Calculated properties

* insertion Ta(CH$_3$)$_3$Cl$_2$(g) + SiHCl(g) → Ta(SiHCl$_2$)(CH$_3$)$_3$Cl(g): ωB97M-V//ωB97X-D3(BJ) (remark: this method missed its lab check on transition metals' reaction enthalpies) reaction enthalpy at 298 K -119.2 kJ/mol, Gibbs energy of reaction at 100 °C and 1 bar -56.4 kJ/mol, Gibbs energy of reaction at 200 °C and 1 bar -39.7 kJ/mol, Gibbs energy of reaction at 300 °C and 1 bar -23.2 kJ/mol, Gibbs energy of reaction at 400 °C and 1 bar -7.0 kJ/mol